Ta8Pt (space group I4/mmm, #139) / r2SCAN+D3(BJ)-ATM / volume: 17.5 Å³ per atom